| compound | symmetry | system | functional | remark | result |
|---|---|---|---|---|---|
| BaPtCu4 | P-6m2, No. 187 | - | DFT-PBEsol | without LO-TO splitting | ω_max(Γ) 233 cm-1 |
| Ti2PtCuAl4 | Amm2, No. 38 | - | r2SCAN+SOC | - | mean atomic volume 15.4 Å³/atom |
| barium hexafluorotitanate (BaTiF6) | Fm-3m, No. 225 | - | DFT-HSE06 | - | mean atomic volume 22.2 Å³/atom |
| ordered PbS0.5Te0.5 | R-3m, No. 166 | - | DFT-r2SCAN | - | calculated E_g (direct) 0.905 eV |
| MoIrGe | F-43m, No. 216 | - | DFT (LDA) | - | DOS within ~0.2 eV of E_F 0.765 states/eV per atom; mean magnitude of the group velocity on the Fermi surface 3.659 10⁵ m/s |
| NbW4MoC6 | P-6m2 | - | DFT-r2SCAN | - | 300 K lattice-scattering resistivity in the basal plane 15.51 μΩ cm; λ_ep 0.302; mean free path l_e of conduction electrons at 300 K 10.85 nm |
| BiAlF6 | R-3 | at 4 GPa | DFT-HSE06 | - | relative volume change -17.64 % |
| Sr2CaMg6N6 | P-31m, No. 162 | - | DFT-r2SCAN | - | mean κ_lat (T = 300 K) 8.287 W/mK; basal-plane (⊥ c) lattice thermal conductivity at T = 300 K 8.990 W/mK; lattice contribution to the c-axis thermal conductivity at 300 K 6.881 W/mK; isotropic average of the lattice thermal conductivity tensor at 300 K in the absence of isotopic disorder 8.400 W/mK |
| Na3HF2 | Immm, No. 71 | -1.6% strain applied along the [001] axis | DFT (LDA) | - | E(ε) − E(0) 0.814 meV atom⁻¹; applied uniaxial stress (σ > 0 for tension) -1.186 GPa |
| CsLiMgS2 | C2/m | - | DFT-PBEsol | - | Debye temperature (elastic) 276.0 K |
| Ag4Ta2AsPO12 | P1, No. 1 | - | WC | doubtful: it includes the strain energy of another functional's geometry | formation energy from the elements -1.58 eV/atom |
| VB3 | R-3m | on the lattice of WB3 | DFT-r2SCAN | - | minimum optical phonon frequency ω_min at the Γ point (imaginary modes negative) 225.2 cm-1 |
| Pb5HgSe3Te3 | P3m1, No. 156 | - | GFN1-xTB (tight binding) | doubtful: the cell is unstable against strain in DFT | modulus of rigidity (Hill average) 41.49 GPa; isotropic Young's modulus in the Voigt–Reuss–Hill (VRH) scheme 107.9 GPa; C11 136.9 GPa; C12 47.88 GPa; C13 80.02 GPa; C33 122.5 GPa |
| Pb4CdS3Se2 | R3m | - | DFT-PBEsol | without LO-TO splitting | ω_max(Γ) 231 cm-1 |
| Na2YLiI5Br | P1 | - | DFT-HSE06 | - | crystallographic density D_x 3.753 g cm⁻³; mean NN distance 2.943 Å; unit-cell parameter a 7.564 Å; lattice parameter b 7.583 Å; unit-cell edge length c 8.616 Å; mean bond length between the Li site and its 3 nearest neighbours 2.926 Å |
| Hf3C2P | P-3m1, No. 164 | - | DFT-PBEsol | without LO-TO splitting | ω_max(Γ) 617 cm-1 |